Relaxed structures from a DFT study of Cu on Ge's site at the 90° Shockley partial in Ge (Fd-3m)

They can include metastable forms and reference structures, such as a clean host or a free molecule. Learned potentials proposed many of the starting structures, and made any amorphous part.

The defect in the dipole's cell (CuGe575, charge -1), relaxed in r2SCAN:
576
Lattice="19.6666 -19.7399 -0.006 21.9507 19.7399 -0.0039 0 0 16.0607" pbc="T T T"
Ge 17.185 -13.555 0.047
Ge 24.104 -13.559 0.04
Ge 19.497 -12.735 0.037
Ge 26.371 -12.691 0.029
Ge 12.457 -10.277 0.035
Ge 19.465 -10.273 -0.006
Ge 14.796 -9.444 -0.001
Ge 32.077 6.051 0.047
Ge 34.408 6.958 0.049
Ge 27.418 9.45 0.005
Ge 22.745 10.282 -0.002
Ge 29.754 10.295 0.034
Ge 15.825 12.706 0.028
Ge 22.706 12.745 0.037
Ge 18.094 13.572 0.036
Ge 25.018 13.569 0.049
Ge 21.932 -16.855 0.099
Ge 17.286 -16.017 0.087
Ge 7.797 -6.941 0.055
Ge 10.13 -6.036 0.051
Ge 10.118 -3.513 0.072
Ge 33.172 -3.019 0.072
Ge 5.268 -2.867 0.114
Ge 36.931 2.883 0.1
Ge 9.04 3.028 0.116
Ge 32.082 3.529 0.063
Ge 4.536 3.728 0.1
Ge 17.985 16.025 0.091
Ge 24.91 16.03 0.092
Ge 20.258 16.867 0.098
Ge 39.613 -0.411 0.182
Ge 2.573 0.423 0.198
Ge 37.258 0.42 0.239
Ge 4.931 -0.408 0.267
Ge 32.696 -0.643 0.459
Ge 9.485 0.649 0.55
Ge 30.409 -0.554 1.529
Ge 11.864 0.667 1.493
Ge 29.904 -2.958 1.81
Ge 16.462 -0.412 1.767
Ge 18.828 0.414 1.834
Ge 29.773 -10.226 1.935
Ge 32.072 -7.08 1.929
Ge 25.236 -6.987 1.941
Ge 20.672 -6.16 1.945
Ge 27.534 -6.172 1.913
Ge 20.79 -3.697 1.906
Ge 27.608 -3.733 1.883
Ge 13.734 -3.624 1.9
Ge 16.139 -2.86 1.895
Ge 23.128 -2.858 1.899
Ge 23.511 -0.414 1.872
Ge 25.935 0.385 1.869
Ge 19.115 2.867 1.893
Ge 26.148 2.851 1.927
Ge 12.31 3.048 1.865
Ge 21.451 3.704 1.91
Ge 14.624 3.755 1.879
Ge 14.68 6.195 1.919
Ge 21.553 6.168 1.947
Ge 16.981 7 1.943
Ge 10.12 7.1 1.936
Ge 12.427 10.244 1.94
Ge 15.995 -12.74 2.048
Ge 22.954 -12.732 2.041
Ge 15.974 -10.266 2.011
Ge 22.919 -10.276 1.995
Ge 18.303 -9.451 1.996
Ge 11.291 -9.414 2.044
Ge 25.21 -9.432 1.981
Ge 18.341 -6.984 1.954
Ge 11.305 -6.905 2.045
Ge 34.341 -6.231 2.033
Ge 13.666 -6.108 1.96
Ge 28.556 3.586 1.98
Ge 28.567 6.09 1.974
Ge 7.85 6.254 2.048
Ge 30.912 6.929 2.046
Ge 23.886 6.99 1.961
Ge 16.997 9.446 1.982
Ge 30.923 9.436 2.04
Ge 23.911 9.458 1.999
Ge 19.289 10.286 1.995
Ge 26.239 10.28 2.013
Ge 19.244 12.743 2.038
Ge 26.21 12.754 2.05
Ge 18.472 -16.846 2.106
Ge 20.765 -16.019 2.098
Ge 13.672 -13.578 2.066
Ge 20.661 -13.561 2.051
Ge 6.584 -6.142 2.069
Ge 34.265 -3.797 2.092
Ge 6.502 -3.668 2.108
Ge 36.496 -2.879 2.102
Ge 8.822 -2.766 2.12
Ge 33.372 2.798 2.113
Ge 5.686 2.896 2.119
Ge 35.693 3.684 2.09
Ge 7.909 3.823 2.112
Ge 21.538 13.572 2.05
Ge 21.425 16.03 2.097
Ge 23.718 16.859 2.107
Ge 1.457 -0.417 2.2
Ge 40.722 0.429 2.188
Ge 36.141 -0.427 2.27
Ge 6.043 0.444 2.299
Ge 33.75 0.342 2.403
Ge 8.426 -0.324 2.487
Cu 29.404 0.353 3.483
Ge 12.935 -0.31 3.576
Ge 15.337 0.426 3.749
Ge 19.956 -0.418 3.844
Ge 22.32 0.421 3.848
Ge 28.626 -9.445 3.944
Ge 28.62 -7.027 3.927
Ge 30.925 -6.298 3.92
Ge 24.113 -6.162 3.946
Ge 30.888 -3.892 3.861
Ge 17.292 -3.692 3.908
Ge 24.22 -3.71 3.908
Ge 19.654 -2.87 3.907
Ge 26.526 -2.878 3.887
Ge 12.561 -2.758 3.899
Ge 27.152 -0.499 3.869
Ge 15.678 2.872 3.877
Ge 22.595 2.878 3.909
Ge 17.998 3.697 3.903
Ge 24.961 3.693 3.917
Ge 11.26 3.932 3.897
Ge 18.097 6.157 3.944
Ge 11.263 6.333 3.932
Ge 13.578 7.037 3.93
Ge 13.575 9.456 3.946
Ge 26.37 -12.692 4.044
Ge 19.461 -10.278 4.01
Ge 26.337 -10.258 3.994
Ge 21.771 -9.453 3.998
Ge 14.804 -9.432 4.014
Ge 14.833 -6.952 3.972
Ge 21.805 -6.995 3.957
Ge 17.186 -6.157 3.956
Ge 29.768 2.637 3.964
Ge 25.046 6.163 3.961
Ge 20.409 6.994 3.957
Ge 27.399 6.968 3.974
Ge 20.434 9.455 3.996
Ge 27.418 9.455 4.013
Ge 15.863 10.272 3.992
Ge 22.747 10.282 4.01
Ge 29.756 10.295 4.048
Ge 15.823 12.708 4.038
Ge 18.092 13.572 4.05
Ge 21.932 -16.855 4.114
Ge 17.277 -16.02 4.105
Ge 17.18 -13.558 4.063
Ge 24.103 -13.56 4.055
Ge 19.492 -12.739 4.053
Ge 12.468 -10.259 4.05
Ge 7.799 -6.941 4.071
Ge 10.131 -6.036 4.066
Ge 10.119 -3.514 4.087
Ge 33.101 -2.976 4.094
Ge 5.268 -2.867 4.129
Ge 36.918 2.884 4.117
Ge 9.041 3.028 4.131
Ge 32.096 3.591 4.08
Ge 4.536 3.727 4.116
Ge 32.106 6.089 4.061
Ge 34.423 6.986 4.064
Ge 22.707 12.745 4.051
Ge 25.019 13.569 4.062
Ge 17.984 16.025 4.1
Ge 24.911 16.03 4.106
Ge 20.256 16.867 4.111
Ge 39.601 -0.412 4.202
Ge 2.574 0.423 4.214
Ge 4.931 -0.408 4.282
Ge 37.239 0.422 4.26
Ge 32.528 -0.588 4.41
Ge 9.487 0.65 4.565
Ge 30.074 -0.581 5.498
Ge 11.866 0.667 5.508
Ge 16.461 -0.412 5.78
Ge 23.436 -0.409 5.848
Ge 18.826 0.414 5.843
Ge 25.811 0.394 5.757
Ge 29.773 -10.226 5.949
Ge 32.072 -7.083 5.93
Ge 27.519 -6.209 5.942
Ge 27.56 -3.779 5.898
Ge 20.782 -3.7 5.92
Ge 13.734 -3.624 5.915
Ge 29.85 -3.011 5.865
Ge 16.139 -2.86 5.909
Ge 23.115 -2.86 5.907
Ge 19.114 2.867 5.905
Ge 26.129 2.853 5.907
Ge 12.311 3.048 5.879
Ge 21.45 3.704 5.916
Ge 28.532 3.653 5.869
Ge 14.625 3.754 5.893
Ge 14.681 6.194 5.932
Ge 12.427 10.241 5.949
Ge 15.972 -10.268 6.027
Ge 22.913 -10.283 6.011
Ge 18.301 -9.453 6.013
Ge 25.203 -9.444 6
Ge 18.337 -6.987 5.97
Ge 25.22 -7.003 5.961
Ge 20.667 -6.163 5.96
Ge 34.337 -6.223 6.036
Ge 13.666 -6.108 5.975
Ge 28.552 6.13 5.985
Ge 21.553 6.168 5.959
Ge 16.982 7 5.956
Ge 23.885 6.993 5.97
Ge 10.121 7.099 5.952
Ge 16.997 9.446 5.993
Ge 23.911 9.46 6.012
Ge 19.289 10.286 6.008
Ge 26.24 10.281 6.025
Ge 18.471 -16.848 6.119
Ge 20.764 -16.021 6.113
Ge 13.667 -13.578 6.08
Ge 20.658 -13.565 6.067
Ge 15.993 -12.742 6.066
Ge 22.952 -12.737 6.057
Ge 11.291 -9.412 6.059
Ge 11.305 -6.904 6.062
Ge 6.585 -6.142 6.084
Ge 34.257 -3.784 6.084
Ge 6.503 -3.667 6.122
Ge 36.491 -2.881 6.105
Ge 8.823 -2.766 6.134
Ge 33.361 2.809 6.11
Ge 5.686 2.896 6.134
Ge 35.689 3.684 6.116
Ge 7.91 3.823 6.127
Ge 7.85 6.254 6.064
Ge 30.91 6.935 6.054
Ge 30.922 9.44 6.06
Ge 19.245 12.743 6.05
Ge 26.21 12.755 6.063
Ge 21.539 13.571 6.063
Ge 21.425 16.029 6.109
Ge 23.718 16.858 6.121
Ge 1.456 -0.418 6.214
Ge 40.721 0.428 6.2
Ge 36.063 -0.438 6.255
Ge 6.045 0.444 6.313
Ge 33.63 0.336 6.398
Ge 8.428 -0.323 6.502
Ge 12.936 -0.309 7.591
Ge 29.19 0.351 7.635
Ge 26.819 -0.412 7.807
Ge 15.338 0.426 7.764
Ge 28.629 -7.035 7.949
Ge 30.939 -6.316 7.928
Ge 30.928 -3.909 7.888
Ge 17.286 -3.696 7.924
Ge 24.213 -3.693 7.925
Ge 19.647 -2.873 7.923
Ge 26.527 -2.869 7.898
Ge 12.561 -2.758 7.914
Ge 19.943 -0.418 7.859
Ge 22.3 0.424 7.858
Ge 29.621 2.797 7.917
Ge 15.679 2.872 7.891
Ge 22.586 2.88 7.92
Ge 17.998 3.696 7.916
Ge 24.952 3.696 7.91
Ge 11.262 3.931 7.912
Ge 11.264 6.333 7.947
Ge 13.579 7.036 7.944
Ge 19.461 -10.276 8.026
Ge 26.339 -10.26 8.011
Ge 28.631 -9.451 7.964
Ge 14.794 -9.445 8.03
Ge 21.772 -9.45 8.014
Ge 14.826 -6.96 7.988
Ge 21.803 -6.989 7.974
Ge 17.18 -6.163 7.972
Ge 24.111 -6.152 7.963
Ge 18.098 6.156 7.957
Ge 25.041 6.167 7.972
Ge 20.409 6.993 7.97
Ge 27.389 6.984 7.989
Ge 13.576 9.456 7.958
Ge 20.435 9.455 8.01
Ge 27.413 9.466 8.033
Ge 15.864 10.274 8.002
Ge 22.746 10.282 8.023
Ge 15.822 12.711 8.043
Ge 21.932 -16.856 8.128
Ge 17.281 -16.021 8.119
Ge 17.181 -13.558 8.078
Ge 24.104 -13.561 8.071
Ge 19.493 -12.738 8.068
Ge 26.372 -12.693 8.061
Ge 12.454 -10.277 8.066
Ge 7.798 -6.938 8.088
Ge 10.13 -6.034 8.082
Ge 10.119 -3.512 8.103
Ge 33.149 -3.006 8.122
Ge 5.269 -2.867 8.143
Ge 36.922 2.884 8.128
Ge 9.043 3.028 8.147
Ge 32.073 3.531 8.095
Ge 4.536 3.726 8.131
Ge 32.071 6.055 8.077
Ge 34.404 6.958 8.08
Ge 29.753 10.299 8.064
Ge 22.707 12.745 8.065
Ge 18.092 13.572 8.061
Ge 25.019 13.569 8.076
Ge 17.981 16.026 8.11
Ge 24.912 16.03 8.119
Ge 20.254 16.866 8.12
Ge 39.58 -0.415 8.197
Ge 2.575 0.422 8.226
Ge 37.205 0.415 8.244
Ge 4.932 -0.408 8.296
Ge 32.686 -0.626 8.537
Ge 9.489 0.65 8.582
Ge 30.329 -0.658 9.504
Ge 11.869 0.666 9.524
Ge 16.458 -0.412 9.798
Ge 25.733 0.428 9.837
Ge 32.082 -7.087 9.948
Ge 27.527 -6.188 9.949
Ge 20.775 -3.7 9.937
Ge 27.577 -3.749 9.911
Ge 13.732 -3.625 9.931
Ge 29.887 -3.038 9.88
Ge 16.136 -2.861 9.925
Ge 23.105 -2.859 9.928
Ge 23.386 -0.405 9.878
Ge 18.82 0.415 9.862
Ge 19.111 2.868 9.921
Ge 26.076 2.877 9.934
Ge 12.313 3.048 9.895
Ge 21.447 3.706 9.932
Ge 28.477 3.653 9.942
Ge 14.627 3.753 9.909
Ge 14.683 6.193 9.947
Ge 15.97 -10.269 10.042
Ge 22.916 -10.278 10.026
Ge 29.777 -10.231 9.968
Ge 18.299 -9.453 10.028
Ge 25.207 -9.437 10.014
Ge 18.334 -6.988 9.986
Ge 25.227 -6.992 9.973
Ge 20.663 -6.163 9.976
Ge 13.663 -6.111 9.991
Ge 28.541 6.136 9.997
Ge 21.55 6.169 9.975
Ge 16.984 6.998 9.969
Ge 23.881 6.993 9.984
Ge 10.123 7.096 9.968
Ge 16.998 9.445 10.005
Ge 23.908 9.461 10.027
Ge 12.431 10.237 9.964
Ge 19.291 10.284 10.022
Ge 26.235 10.287 10.044
Ge 18.473 -16.847 10.133
Ge 20.765 -16.02 10.127
Ge 13.667 -13.582 10.096
Ge 20.66 -13.563 10.081
Ge 15.993 -12.743 10.08
Ge 22.954 -12.734 10.072
Ge 11.288 -9.417 10.075
Ge 11.303 -6.907 10.077
Ge 34.352 -6.242 10.057
Ge 6.583 -6.141 10.1
Ge 34.286 -3.811 10.112
Ge 6.501 -3.667 10.139
Ge 36.508 -2.882 10.127
Ge 33.375 2.787 10.136
Ge 5.686 2.895 10.149
Ge 35.696 3.683 10.126
Ge 7.91 3.821 10.142
Ge 7.851 6.253 10.079
Ge 30.903 6.927 10.074
Ge 30.918 9.437 10.074
Ge 19.245 12.741 10.064
Ge 26.207 12.759 10.081
Ge 21.539 13.57 10.077
Ge 21.425 16.028 10.121
Ge 23.717 16.857 10.133
Ge 8.822 -2.765 10.15
Ge 1.449 -0.42 10.22
Ge 40.71 0.426 10.2
Ge 36.139 -0.43 10.3
Ge 6.045 0.443 10.328
Ge 8.427 -0.323 10.517
Ge 33.76 0.34 10.473
Ge 12.939 -0.31 11.609
Ge 29.275 0.327 11.583
Ge 26.881 -0.414 11.798
Ge 15.343 0.426 11.785
Ge 30.944 -6.325 11.947
Ge 30.947 -3.924 11.908
Ge 17.284 -3.696 11.941
Ge 24.221 -3.687 11.937
Ge 19.644 -2.872 11.941
Ge 26.539 -2.862 11.914
Ge 12.562 -2.758 11.93
Ge 19.932 -0.417 11.884
Ge 22.281 0.429 11.894
Ge 29.646 2.776 11.933
Ge 15.68 2.873 11.91
Ge 22.574 2.884 11.943
Ge 18.001 3.696 11.936
Ge 11.261 3.93 11.928
Ge 19.463 -10.274 12.04
Ge 26.339 -10.258 12.025
Ge 14.794 -9.446 12.045
Ge 21.774 -9.446 12.028
Ge 28.629 -9.447 11.976
Ge 14.825 -6.961 12.003
Ge 21.807 -6.985 11.988
Ge 28.629 -7.028 11.959
Ge 17.179 -6.163 11.988
Ge 24.117 -6.147 11.977
Ge 24.933 3.708 11.95
Ge 18.097 6.157 11.976
Ge 25.033 6.175 11.993
Ge 11.265 6.331 11.963
Ge 13.58 7.034 11.959
Ge 20.41 6.991 11.99
Ge 27.385 6.98 12.01
Ge 13.58 9.453 11.974
Ge 20.433 9.454 12.028
Ge 27.412 9.463 12.048
Ge 15.87 10.264 12.019
Ge 22.746 10.278 12.042
Ge 21.932 -16.856 12.142
Ge 17.285 -16.018 12.133
Ge 17.184 -13.556 12.093
Ge 24.104 -13.56 12.085
Ge 19.496 -12.736 12.083
Ge 26.371 -12.692 12.075
Ge 12.454 -10.278 12.081
Ge 7.796 -6.94 12.102
Ge 10.13 -6.036 12.097
Ge 10.118 -3.513 12.118
Ge 33.166 -3.019 12.135
Ge 36.929 2.883 12.146
Ge 32.088 3.53 12.112
Ge 4.536 3.727 12.145
Ge 32.074 6.054 12.093
Ge 34.407 6.957 12.095
Ge 29.752 10.296 12.08
Ge 15.833 12.697 12.063
Ge 22.705 12.743 12.082
Ge 18.099 13.569 12.078
Ge 25.016 13.568 12.094
Ge 17.995 16.023 12.13
Ge 24.908 16.03 12.137
Ge 20.264 16.866 12.139
Ge 5.266 -2.868 12.159
Ge 39.615 -0.412 12.224
Ge 2.568 0.421 12.237
Ge 9.042 3.027 12.162
Ge 4.927 -0.408 12.309
Ge 37.263 0.421 12.281
Ge 32.717 -0.639 12.55
Ge 9.487 0.649 12.596
Ge 30.348 -0.655 13.496
Ge 11.866 0.666 13.539
Ge 16.465 -0.413 13.822
Ge 25.785 0.423 13.845
Ge 27.594 -3.743 13.926
Ge 13.733 -3.625 13.947
Ge 29.907 -3.035 13.892
Ge 16.138 -2.861 13.943
Ge 23.115 -2.856 13.942
Ge 23.422 -0.405 13.886
Ge 18.833 0.414 13.894
Ge 19.114 2.868 13.944
Ge 26.091 2.873 13.949
Ge 12.312 3.047 13.911
Ge 14.626 3.756 13.925
Ge 22.919 -10.276 14.041
Ge 29.776 -10.228 13.981
Ge 18.302 -9.452 14.042
Ge 25.209 -9.434 14.028
Ge 32.086 -7.095 13.966
Ge 18.338 -6.986 14
Ge 25.232 -6.988 13.988
Ge 20.668 -6.16 13.991
Ge 27.532 -6.183 13.963
Ge 13.664 -6.11 14.006
Ge 20.782 -3.697 13.95
Ge 28.491 3.637 13.962
Ge 21.451 3.702 13.963
Ge 28.548 6.123 14.009
Ge 14.681 6.196 13.965
Ge 21.552 6.167 13.997
Ge 16.982 7 13.989
Ge 23.884 6.987 14.014
Ge 10.121 7.098 13.982
Ge 16.997 9.446 14.027
Ge 23.91 9.457 14.049
Ge 12.433 10.232 13.979
Ge 19.29 10.285 14.04
Ge 18.477 -16.846 14.149
Ge 20.768 -16.018 14.142
Ge 13.67 -13.582 14.112
Ge 20.662 -13.561 14.096
Ge 15.995 -12.742 14.095
Ge 22.955 -12.732 14.086
Ge 15.972 -10.268 14.057
Ge 11.288 -9.417 14.09
Ge 11.303 -6.907 14.092
Ge 34.358 -6.252 14.069
Ge 6.582 -6.142 14.115
Ge 34.297 -3.825 14.126
Ge 36.514 -2.886 14.14
Ge 35.698 3.683 14.14
Ge 7.85 6.253 14.094
Ge 30.905 6.925 14.09
Ge 30.919 9.435 14.088
Ge 26.238 10.278 14.063
Ge 19.245 12.742 14.084
Ge 26.208 12.754 14.098
Ge 21.539 13.571 14.096
Ge 21.425 16.029 14.142
Ge 6.5 -3.667 14.153
Ge 8.821 -2.766 14.165
Ge 1.46 -0.417 14.243
Ge 40.729 0.429 14.228
Ge 33.382 2.78 14.156
Ge 5.685 2.895 14.164
Ge 7.909 3.822 14.157
Ge 23.718 16.859 14.153
Ge 36.156 -0.431 14.31
Ge 6.04 0.443 14.342
Ge 8.424 -0.324 14.531
Ge 33.785 0.333 14.484
Ge 12.934 -0.31 15.623
Ge 29.343 0.291 15.597
Ge 26.937 -0.415 15.815
Ge 15.335 0.427 15.798
Ge 30.95 -3.921 15.927
Ge 24.232 -3.685 15.95
Ge 26.551 -2.859 15.929
Ge 12.56 -2.758 15.945
Ge 19.973 -0.419 15.909
Ge 22.349 0.418 15.928
Ge 15.677 2.873 15.925
Ge 11.26 3.931 15.943
Ge 26.34 -10.257 16.039
Ge 21.776 -9.445 16.043
Ge 28.629 -9.444 15.99
Ge 14.828 -6.959 16.018
Ge 21.811 -6.984 16.002
Ge 28.633 -7.026 15.973
Ge 30.947 -6.32 15.959
Ge 17.183 -6.161 16.003
Ge 24.12 -6.144 15.99
Ge 17.291 -3.695 15.956
Ge 19.654 -2.871 15.957
Ge 29.65 2.752 15.957
Ge 22.598 2.876 15.967
Ge 17.997 3.698 15.952
Ge 24.965 3.68 15.986
Ge 18.096 6.158 15.992
Ge 25.048 6.156 16.017
Ge 11.263 6.333 15.978
Ge 13.578 7.038 15.977
Ge 20.408 6.994 16.006
Ge 27.4 6.958 16.035
Ge 13.575 9.458 15.995
Ge 20.434 9.455 16.044
Ge 15.865 10.271 16.04
